Computed values

According to SevenNet-0 (machine-learned potential), cubic Al₂In₆O in Fm-3m has a minimum optical phonon frequency ω_min at the Γ point (imaginary modes negative) of -46.55 1/cm. According to LDA, rhombohedral Mg₂Se₂Te₃Zn₃ in R3m has a m_h* (harmonic average over directions) of 0.259 m0. At the WC level, cubic AlAu₄Sc in F-43m shows a K_0 of 132 GPa. At the HSE06 level, In2CuGa3O6 in C2/m shows a theoretical bandgap of 0.00 eV. According to HSE12s, tetragonal MgSi₂SrZn in I-4m2 has a C33 of 125.3 GPa, a C44 of 51.85 GPa, a Poisson's ratio (Voigt–Reuss–Hill average) of 0.196, a polycrystalline longitudinal sound velocity of 5.742 km/s, a speed of sound (shear waves, polycrystal) of 3.529 km/s and a Debye temperature Θ_D from the average sound velocity of 421.0 K. According to r2SCAN, Rb2NaLiS2 in P-4m2 has a volume per atom of 25.9 Å^3/atom. According to PBEsol, rhombohedral AsCd₂Li₂P in R3m has a K_0 of 56 GPa. At the PET-OMat-S (machine-learned potential) level, tetragonal K₂Rb₂SSe in P4mm (remark: without LO-TO splitting) shows an ω_max(Γ) of 186 1/cm.